Computed values

Q: What does r2SCAN give for N on O's site in amorphous In-Ga-Zn oxide (In:Ga:Zn = 2:3:1) (at an O site originally bonded to Ga at 1.85 Å, Ga at 2.02 Å, In at 2.09 Å) (remark: a learned potential made the glass; not checked against measurements, and a related check on crystals missed; a single hole may be bound too weakly; one site in one model; includes a lasting rearrangement of the glass)?
A: The correlation energy U is -0.03 eV.

Q: What does HSE06 (relaxed in HSE06) give for N on O's site in amorphous In-Ga-Zn oxide (In:Ga:Zn = 3:1:2) (at an O site originally bonded to Ga at 1.88 Å, Zn at 1.98 Å, In at 2.11 Å, In at 2.27 Å) (remark: a learned potential made the glass; not checked against measurements, and a related check on crystals missed; one site in one model; may include the glass's own relaxation; a lower form of another sort isn't counted)?
A: The correlation energy U is -0.96 eV.

Task: estimate the HSE06 (relaxed in HSE06) result for O_i defect in amorphous In-Zn oxide, cation ratio In:Zn = 1:3 (at a site where it rests at charge 0 as a peroxide ion, with O bonded to Zn at 1.98 Å, In at 2.13 Å, and O bonded to Zn at 1.95 Å, Zn at 2.16 Å, Zn at 2.19 Å) (remark: a learned potential made the glass; not checked against measurements, and a related check on crystals missed; one site in one model).
Answer: correlation energy U -0.26 eV

Task: estimate the r2SCAN result for N_O in amorphous In-Ga-Zn-O (In:Ga:Zn = 2:1:3) (O site, d(O–Zn) = 1.94, 1.97 Å and d(O–In) = 2.12, 2.27 Å in the pristine structure) (remark: a learned potential made the glass; not checked against measurements, and a related check on crystals missed; a single hole may be bound too weakly; one site in one model).
Answer: correlation energy U 0.39 eV